At the DD-PBE0 on HSE06 geometries level, Cr on Ga's site in InGaZnO4 (space group P2/m) (Ga and Zn ordered in rows, charge +2, spin 1/2, about Cs symmetry, nucleus: In with 6 O at 2.13 to 2.27 Å, 3.61 Å from the atom with the most spin, mean of 2 alike) shows a Voronoi atomic spin population ρ of 0.003 electrons.
At the ωB97M-V//r2SCAN+rVV10 level, the reaction AsH3 → AsH2* + H* (with the H going to the surface's O, opening one of the surface's Si-O bonds) on methylated amorphous SiO$_{2}$ with 2.8 Si-CH$_{3}$/nm² and 1.4 OH/nm² (model of SiOCH) (1.45 nm² surface unit cell) (remark: r2SCAN+rVV10 missed its lab check on barriers; a lower path may exist; one patch of a glass that a learned potential made; the slab may have a lower form) shows an activation barrier from the adsorbed state of 2.81 eV and a transition-state energy relative to the separated reactants of 2.41 eV.
At the r2SCAN ΔSCF on r2SCAN+rVV10 geometries level, a C atom (in C11H24N3Zr, which has no bond to the surface; bonded to H, 2 C and Zr; one of 5 alike) of reacted ZrCp(NMe2)3 (turned into C11H24N3Zr (with H from the slab, with no bond to the surface)) on Ru(0001)-(1×1)-H with H in all fcc hollows (areal coverage of 0.99 per square nanometer) (remark: not checked against measurements; other products may be lower) shows an initial-state part of the C 1s shift (relative to C bonded to H, 2 C and Zr in gaseous ZrCp(NMe2)3, after adding the adsorbate-free surface's work function) of 2.31 eV.
At the HSE06 ΔSCF on r2SCAN+rVV10 geometries level, a C atom (bonded to 2 N, and to Si of the surface) of intact adsorbed 1,3-dimethylimidazol-2-ylidene on Cl–Si(100)(2×1) with one Si–Cl bond per dimer atom (areal coverage of 0.85 per square nanometer) (remark: not checked against measurements; a bond of the surface opens; less sure, as electrons probably drifted into a level that the hole pulls down) shows a core-level C 1s binding-energy shift (relative to C bonded to 2 N in gaseous IMe) of 2.09 eV.